DFT results

Task: estimate the DFT (PBEsol) result for FeSi-type RuSi [P213] ((111) in-plane biaxial strain of -2%).
Answer: volume 12.5 Å3/atom